Computed values

Compound  Symmetry  Theory  Result
IrTeI  P3m1  PET-MAD-S 1.6+D3(BJ) (machine-learned potential)  polycrystalline shear modulus in the Voigt-Reuss-Hill approximation 17.93 GPa; Hill-averaged Young's modulus 45.50 GPa; elastic stiffness constant C11 98.25 GPa; elastic stiffness constant C12 25.70 GPa; elastic stiffness constant C13 22.44 GPa; elastic stiffness constant C33 25.52 GPa
Sn₅PbSiO₈  Imm2  MACE-MPA-0+D3(BJ) (machine-learned potential)  polycrystalline shear modulus in the Voigt-Reuss-Hill approximation 10.77 GPa; Hill-averaged Young's modulus 28.81 GPa; ω_max(Γ) of the simulation cell 795.4 cm^-1; Voigt-Reuss-Hill Poisson ratio ν_VRH 0.337; aggregate compressional wave velocity VP 2.759 km s⁻¹; polycrystalline transverse sound velocity 1.367 km s⁻¹
YScS₂  P4/mmm  PET-OMAD-S (machine-learned potential)  polycrystalline shear modulus in the Voigt-Reuss-Hill approximation 46.18 GPa; Hill-averaged Young's modulus 119.8 GPa; ω_max(Γ) of the simulation cell 348.2 cm^-1; mixing enthalpy with respect to Fm3̄m ScS and Fm3̄m YS 38.93 meV/atom; Voigt-Reuss-Hill Poisson ratio ν_VRH 0.298; aggregate compressional wave velocity VP 6.065 km s⁻¹
In₂CrN₃  C2/m  PET-OMat-S (machine-learned potential)  polycrystalline shear modulus in the Voigt-Reuss-Hill approximation 94.11 GPa; Hill-averaged Young's modulus 239.8 GPa; ω_max(Γ) of the simulation cell 611.2 cm^-1; Voigt-Reuss-Hill Poisson ratio ν_VRH 0.274; aggregate compressional wave velocity VP 6.349 km s⁻¹; polycrystalline transverse sound velocity 3.543 km s⁻¹
NbZn₂Mg  P4/mmm  SevenNet-l3i5 (machine-learned potential)  polycrystalline shear modulus in the Voigt-Reuss-Hill approximation 38.56 GPa; Hill-averaged Young's modulus 102.7 GPa; elastic stiffness constant C11 143.1 GPa; elastic stiffness constant C12 58.91 GPa; elastic stiffness constant C13 97.71 GPa; elastic stiffness constant C33 130.6 GPa
Y₄InAl  P6̄m2  PET-OMat-S (machine-learned potential)  polycrystalline shear modulus in the Voigt-Reuss-Hill approximation 26.81 GPa; Hill-averaged Young's modulus 68.83 GPa; elastic stiffness constant C11 89.44 GPa; elastic stiffness constant C12 52.64 GPa; elastic stiffness constant C13 23.66 GPa; elastic stiffness constant C33 99.47 GPa
Hf₂TaSn  Cmcm  MACE-MPA-0 (machine-learned potential)  polycrystalline shear modulus in the Voigt-Reuss-Hill approximation 44.69 GPa; Hill-averaged Young's modulus 121.3 GPa; Voigt-Reuss-Hill Poisson ratio ν_VRH 0.357; aggregate compressional wave velocity VP 3.875 km s⁻¹; polycrystalline transverse sound velocity 1.828 km s⁻¹; θD from elastic constants 224.2 K
MnCoGa  I4mm  PET-OMat-S (machine-learned potential)  polycrystalline shear modulus in the Voigt-Reuss-Hill approximation 52.04 GPa; Hill-averaged Young's modulus 138.0 GPa; elastic stiffness constant C11 156.7 GPa; elastic stiffness constant C12 123.1 GPa; elastic stiffness constant C13 111.1 GPa; elastic stiffness constant C33 187.5 GPa
Cd₂Hg₂ZnTe₅  R3m  DFT-PBEsol  polycrystalline shear modulus in the Voigt-Reuss-Hill approximation 15.06 GPa; Hill-averaged Young's modulus 40.44 GPa; elastic stiffness constant C11 65.94 GPa; elastic stiffness constant C12 32.44 GPa; elastic stiffness constant C13 28.73 GPa; elastic stiffness constant C33 72.78 GPa
AuAsTe4  C2/m  PET-OMat-S (machine-learned potential)  polycrystalline shear modulus in the Voigt-Reuss-Hill approximation 20.66 GPa; Hill-averaged Young's modulus 47.74 GPa; Voigt-Reuss-Hill Poisson ratio ν_VRH 0.155; aggregate compressional wave velocity VP 2.551 km s⁻¹; polycrystalline transverse sound velocity 1.630 km s⁻¹; θD from elastic constants 175.9 K
BaSrBi₂O₂Te₃  Cm  MACE-MPA-0 (machine-learned potential)  polycrystalline shear modulus in the Voigt-Reuss-Hill approximation 16.67 GPa; Hill-averaged Young's modulus 41.75 GPa; Voigt-Reuss-Hill Poisson ratio ν_VRH 0.253; aggregate compressional wave velocity VP 2.807 km s⁻¹; polycrystalline transverse sound velocity 1.615 km s⁻¹; θD from elastic constants 170.8 K
PtInSn  F-43m  PET-OMAD-S (machine-learned potential)  polycrystalline shear modulus in the Voigt-Reuss-Hill approximation 24.78 GPa; Hill-averaged Young's modulus 68.52 GPa; ω_max(Γ) of the simulation cell 166.1 cm^-1; mixing enthalpy with respect to Fm3̄m PtSn₂ and Fm3̄m PtIn₂ -31.33 meV/atom; Voigt-Reuss-Hill Poisson ratio ν_VRH 0.382; aggregate compressional wave velocity VP 3.458 km s⁻¹
PtAgCuAl₃  Pmm2  PET-OMAD-S (machine-learned potential)  polycrystalline shear modulus in the Voigt-Reuss-Hill approximation 19.66 GPa; Hill-averaged Young's modulus 55.62 GPa; Voigt-Reuss-Hill Poisson ratio ν_VRH 0.414; aggregate compressional wave velocity VP 4.290 km s⁻¹; polycrystalline transverse sound velocity 1.640 km s⁻¹; θD from elastic constants 215.6 K
NbRuAl  Cmcm  MACE-MPA-0 (machine-learned potential)  polycrystalline shear modulus in the Voigt-Reuss-Hill approximation 82.06 GPa; Hill-averaged Young's modulus 212.2 GPa; Voigt-Reuss-Hill Poisson ratio ν_VRH 0.293; aggregate compressional wave velocity VP 6.045 km s⁻¹; polycrystalline transverse sound velocity 3.270 km s⁻¹; θD from elastic constants 431.8 K
Na₂LiSb  P6₃/mmc  PET-OMat-S (machine-learned potential)  polycrystalline shear modulus in the Voigt-Reuss-Hill approximation 16.44 GPa; Hill-averaged Young's modulus 39.38 GPa; elastic stiffness constant C11 49.29 GPa; elastic stiffness constant C12 10.34 GPa; elastic stiffness constant C13 8.28 GPa; elastic stiffness constant C33 43.61 GPa
LiInTe2  P-3m1  DFT-PBEsol  polycrystalline shear modulus in the Voigt-Reuss-Hill approximation 15.00 GPa; Hill-averaged Young's modulus 39.49 GPa; elastic stiffness constant C11 68.05 GPa; elastic stiffness constant C12 31.68 GPa; elastic stiffness constant C13 19.88 GPa; elastic stiffness constant C33 50.46 GPa
Si₂Sb₂Te₅Se  P1  MACE-MPA-0+D3(BJ) (machine-learned potential)  polycrystalline shear modulus in the Voigt-Reuss-Hill approximation 11.74 GPa; Hill-averaged Young's modulus 29.48 GPa; ω_max(Γ) of the simulation cell 452.6 cm^-1; mixing enthalpy with respect to R3̄ SiSbTe₃ and R3̄ SiSbSe₃ 2.154 meV/atom; Voigt-Reuss-Hill Poisson ratio ν_VRH 0.255
chalcopyrite CuBSe₂  -  DFT-PBEsol  polycrystalline shear modulus in the Voigt-Reuss-Hill approximation 52.42 GPa; Hill-averaged Young's modulus 134.1 GPa; elastic stiffness constant C11 152.5 GPa; elastic stiffness constant C12 77.34 GPa; elastic stiffness constant C13 78.07 GPa; elastic stiffness constant C33 139.7 GPa
HgZn₂S₂Te  P3m1  Stillinger-Weber (force field)  polycrystalline shear modulus in the Voigt-Reuss-Hill approximation 28.01 GPa; Hill-averaged Young's modulus 76.20 GPa; elastic stiffness constant C11 146.2 GPa; elastic stiffness constant C12 79.59 GPa; elastic stiffness constant C13 65.01 GPa; elastic stiffness constant C33 116.1 GPa
RhCu₂Al₃  P3̄m1  PET-MAD-S 1.6 (machine-learned potential)  polycrystalline shear modulus in the Voigt-Reuss-Hill approximation 65.59 GPa; Hill-averaged Young's modulus 170.1 GPa; elastic stiffness constant C11 256.2 GPa; elastic stiffness constant C12 96.36 GPa; elastic stiffness constant C13 62.39 GPa; elastic stiffness constant C33 297.9 GPa
Y₂Cl₂I₃Br  P1  PET-OMat-S+D3(BJ) (machine-learned potential)  polycrystalline shear modulus in the Voigt-Reuss-Hill approximation 4.30 GPa; Hill-averaged Young's modulus 11.29 GPa; ω_max(Γ) of the simulation cell 252.7 cm^-1; mixing enthalpy with respect to C2/m YClBr₂ and C2/m YClI₂ 1.705 meV/atom; Voigt-Reuss-Hill Poisson ratio ν_VRH 0.312
Mg₂Si₂P₃Bi  C2  PET-OMat-S (machine-learned potential)  polycrystalline shear modulus in the Voigt-Reuss-Hill approximation 25.76 GPa; Hill-averaged Young's modulus 67.23 GPa; Voigt-Reuss-Hill Poisson ratio ν_VRH 0.305; aggregate compressional wave velocity VP 5.076 km s⁻¹; polycrystalline transverse sound velocity 2.689 km s⁻¹; θD from elastic constants 311.5 K
ZnSiGeO5  C2/c  DFT-PBEsol  polycrystalline shear modulus in the Voigt-Reuss-Hill approximation 69.82 GPa; Hill-averaged Young's modulus 186.3 GPa; ω_max(Γ) of the simulation cell 898.7 cm^-1; Voigt-Reuss-Hill Poisson ratio ν_VRH 0.334; aggregate compressional wave velocity VP 7.579 km s⁻¹; polycrystalline transverse sound velocity 3.780 km s⁻¹
Ga₅AlAs₂Sb₄  P3m1  DFT-PBEsol  polycrystalline shear modulus in the Voigt-Reuss-Hill approximation 31.65 GPa; Hill-averaged Young's modulus 79.87 GPa; elastic stiffness constant C11 102.5 GPa; elastic stiffness constant C12 34.96 GPa; elastic stiffness constant C13 29.13 GPa; elastic stiffness constant C33 111.2 GPa